{"compound": "Fe8AuB8", "space_group": "Immm", "method": "r²SCAN", "ρ_calc [g/cm³]": 8.23, "signed distance to the hull of all other phases (positive above) [meV/atom]": 48, "E_coh per atom [eV atom⁻¹]": 5.51, "DOS at the Fermi level [per eV per atom]": 0.41}
{"compound": "ZnIn3V4O16", "space_group": "P2/m", "method": "r2SCAN+U", "ρ_calc [g/cm³]": 4.55, "signed distance to the hull of all other phases (positive above) [meV/atom]": 66, "DOS at the Fermi level [per eV per atom]": 0.29}
{"compound": "K2Au3Si4O8", "space_group": "P6/mmm", "method": "r²SCAN", "ρ_calc [g/cm³]": 4.89, "signed distance to the hull of all other phases (positive above) [meV/atom]": 86, "E_coh per atom [eV atom⁻¹]": 5.33, "DOS at the Fermi level [per eV per atom]": 0.11}
{"compound": "La8CoTe7", "space_group": "Fm-3m", "method": "r2SCAN+rVV10", "ρ_calc [g/cm³]": 6.43, "signed distance to the hull of all other phases (positive above) [meV/atom]": 19, "E_coh per atom [eV atom⁻¹]": 5.12, "DOS at the Fermi level [per eV per atom]": 0.46}
{"compound": "yttrium metaborate (YB3O6)", "space_group": "P1", "method": "r²SCAN", "ρ_calc [g/cm³]": 3.15, "signed distance to the hull of all other phases (positive above) [meV/atom]": 35, "E_coh per atom [eV atom⁻¹]": 6.91}
{"compound": "magnesium nitride chloride (Mg2NCl)", "space_group": "R-3m", "method": "r²SCAN", "ρ_calc [g/cm³]": 2.92, "signed distance to the hull of all other phases (positive above) [meV/atom]": 5, "E_coh per atom [eV atom⁻¹]": 3.76}
{"compound": "GaZr2AsTeS", "space_group": "P-4m2", "method": "r²SCAN", "ρ_calc [g/cm³]": 6.42, "signed distance to the hull of all other phases (positive above) [meV/atom]": 36, "E_coh per atom [eV atom⁻¹]": 4.88, "DOS at the Fermi level [per eV per atom]": 0.13}
{"compound": "sodium ferrate (Na2FeO4)", "space_group": "Fd-3m", "method": "r2SCAN+U", "ρ_calc [g/cm³]": 3.21, "signed distance to the hull of all other phases (positive above) [meV/atom]": 180}